Simulation summary

intermetallic Li5Mg in P-62m, (10-10) surface, slab thickness = 4.6 Å / MEAM (force field) / surface energy γ 0.38 J/m²
Ga5As4Sb in Cm, (010) surface, 8.2 Å film / DFT-PBEsol / surface energy γ 0.63 J/m²
tantalum niobium carbide Ta2NbC3 in Immm, (001) surface, slab thickness = 14.1 Å / DFT-PBEsol / surface energy γ 3.71 J/m²
rock-salt calcium sulfide in Fm-3m, (001) surface, slab thickness = 5.6 Å / PET-MAD-S 1.6+D3(BJ) (machine-learned potential) / surface energy γ 0.65 J/m²
Ga2AsBi in R3m, (11-20) surface, slab thickness = 8.4 Å / MACE-MPA-0 (machine-learned potential) / surface energy γ 0.32 J/m²
intermetallic Fe3Ni2 in C2/m, (001) surface, slab thickness = 16.5 Å / r²SCAN+rVV10 (remark: doubtful: it includes the strain energy of another functional's geometry) / surface energy γ 2.78 J/m²
LaB5P in P4mm, (110) surface, 11.9 Å film / revPBE (remark: doubtful: it includes the strain energy of another functional's geometry) / surface energy γ 0.65 J/m²
AlB2-type yttrium diboride, (11-20) surface, slab thickness = 8.2 Å / DFT-PBEsol / surface energy γ 2.28 J/m²
intermetallic Fe2PtPd in Pmmm, (110) surface, slab thickness = 4.3 Å / vdW-DF (remark: doubtful: it includes the strain energy of another functional's geometry) / surface energy γ 1.57 J/m²
WC-type niobium nitride in P-6m2, (11-20) surface, slab thickness = 5.9 Å / rev-vdW-DF2 (remark: doubtful: it includes the strain energy of another functional's geometry) / surface energy γ 3.28 J/m²
Ti4CN3 in C2/m, (010) surface, slab thickness = 7.5 Å / rev-vdW-DF2 (remark: doubtful: it includes the strain energy of another functional's geometry) / surface energy γ 3.31 J/m²
zinc-blende aluminum phosphide, (110) surface, slab thickness = 13.6 Å / WC (remark: doubtful: it includes the strain energy of another functional's geometry) / surface energy γ 1.05 J/m²